First-principles data

orthorhombic InGaAl2P4 (space group Amm2)
functional: PET-OMAD-S (machine-learned potential)
volume: 21.5 Å³/atom

Hf2SnS4Se2 (space group P-3m1)
functional: r2SCAN+D3(BJ)-ATM
energy of formation: -1.39 eV/atom

tetragonal CuAgSn (space group P4/nmm)
functional: r2SCAN
density of states within about 0.2 eV of the Fermi level: 0.372 states/eV per atom
Drude plasma energy (mean over directions): 7.528 eV
Drude plasma energy (in the basal plane): 7.844 eV
Drude plasma energy (along c): 6.853 eV
resistivity times mean free path, ρλ (mean over directions): 9.713 10⁻¹⁶ Ω m²
resistivity times mean free path, ρλ (in the basal plane): 8.938 10⁻¹⁶ Ω m²

LiBa2NS (space group P4/mmm)
functional: PBEsol
remark: without LO-TO splitting
top optical phonon: 544 cm-1